Calculated properties

compound; case; method; remark; result
the reaction MoO(HCl)(NH)Cl2* → MoO(NH)Cl2* + HCl* on Mo/N-terminated β-Mo2N(001); -; RPBE//rev-vdW-DF2; "only an estimate, as no saddle converged; the top lies below the separated reactants or products"; E_TS − E_IS, with the adsorbed reactant as initial state 0.00 eV
dissociation of adsorbed BH3 into adsorbed BH2 and H on Cl-precovered Mo(110) (8.9 Cl atoms per nm²); simulation cell of 1.12 nm² in the surface plane; RPBE//rev-vdW-DF2; the layer rearranges into a higher form than its reference, and a lower one may exist; "E_TS − E_IS, with the adsorbed reactant as initial state 0.28 eV; reverse barrier referenced to the products adsorbed separately 0.42 eV"